OH-terminated amorphous SiO2 (4.1 OH nm⁻²), etch step (*O)3SiF + CHF3(g) → (*O)2SiF2 + *OCHF2 (CHF3 breaking the Si-O back bond), attack on the 1.63 Å bond of the Si with pre-reaction bonds to F (1.58 Å) and O (1.60, 1.61, 1.63 Å), in a cell of 1.45 nm²
functional: RPBE//r2SCAN+rVV10
remark: not checked against measurements; one patch of a glass that a learned potential made; one site of one small amorphous model; the reference surface relaxed to a lower form; the surface is metastable, as it has a lower form
reactant adsorption energy (negative if bound): 0.31 eV
product energy relative to the separated reactants: -0.87 eV

Cl-covered Si(001)-2×1, reaction Si2H6(g) + Cl* → SiH3* + SiH3Cl(g) (exchange with a surface group; the two bonds swap partners) at a surface Si atom, 2.36 nm² cell
functional: ωB97M-V//r2SCAN+rVV10
remark: not checked against measurements
adsorption energy before reaction (negative if bound): -0.25 eV
reaction energy with both reactants and products at infinite separation: -0.37 eV
reaction energy from separated reactants to adsorbed products, before desorption: -0.42 eV